First-principles data

We ran r²SCAN+rVV10 on Ba2SbI in Fm-3m and found that its heat of formation is -1.6 eV per atom.
We ran DFT (r2SCAN) on Ti3CuO in Cmcm and found that its heat of formation is -1.2 eV per atom.
When InPt2Sc2 in C2/c is calculated with DFT (r2SCAN), the heat of formation is -1.0 eV per atom.
When Os2RuO6 in P42/mnm is calculated with DFT (PBEsol), the heat of formation is -1.0 eV per atom.
When Pt2CaNaAs2 in Pmc21 is calculated with DFT (r2SCAN), the heat of formation is -0.8 eV per atom.
We ran rev-vdW-DF2 on KSnSb in P63mc and found that its heat of formation is -0.4 eV per atom.
We ran r²SCAN+rVV10 on Y2SiI2 in P-3m1 and found that its heat of formation is -1.3 eV per atom.
Measurements on CrAsO4 (phase not stated) find a formation enthalpy of -1062.1 kJ/mol, or -1.8347 eV/atom (298.15 K). When CrAsO4 in P21/c is calculated with r²SCAN+U, the heat of formation is -1.8 eV per atom.
We ran hybrid DFT (HSE06) on MnNiF4 in Cmmm and found that its heat of formation is -2.7 eV per atom.
We ran DFT (PBE) on Al5Mg3Ce in Imma and found that its heat of formation is -0.1 eV per atom.
When gamma-TaON is calculated with DFT (PBE), the heat of formation is -1.9 eV per atom.
When RbLi3TiS4 in P-43m is calculated with r²SCANh, the heat of formation is -1.6 eV per atom.
We ran DFT (PBE) on Os3NiLu2 in R-3m and found that its heat of formation is -0.4 eV per atom.
When Al2Fe3Th in P6/mmm is calculated with DFT (r2SCAN), the heat of formation is -0.2 eV per atom.
We ran DFT (r2SCAN) on FeUB2 in Pnma and found that its heat of formation is -0.3 eV per atom.
When HfNaRbF6 in P4/nmm is calculated with DFT (PBEsol), the heat of formation is -3.4 eV per atom.
When Co5Y2B4 in Fmmm is calculated with DFT (r2SCAN), the heat of formation is -0.5 eV per atom.
We ran r²SCAN+rVV10 on Cu4CaSrS4 in P-3m1 and found that its heat of formation is -1.1 eV per atom.
When V2ScCsO7 in R3m is calculated with DFT (r2SCAN), the heat of formation is -2.9 eV per atom.
We ran hybrid DFT (HSE06) on CdNa2O2 in Pbcn and found that its heat of formation is -1.2 eV per atom.
We ran DFT (r2SCAN) on Bi2YLu in R-3m and found that its heat of formation is -1.0 eV per atom.
When RhGdS2 in P4/mmm is calculated with DFT (PBE), the heat of formation is -1.2 eV per atom.
When AlCu2Ni2Ce in Cmmm is calculated with DFT (r2SCAN), the heat of formation is -0.3 eV per atom.
When CrFe4O8 in Cm is calculated with r²SCAN+U, the heat of formation is -1.6 eV per atom.